Computed values

orthorhombic TiSi (110)/orthorhombic YCrO3 (100) interface | r²SCAN+rVV10 with HSE06 band edges (remark: this method failed a lab check: a barrier's change between two metals on one substrate) | Schottky barrier height for electrons 1.66 eV | Schottky barrier height for holes 2.77 eV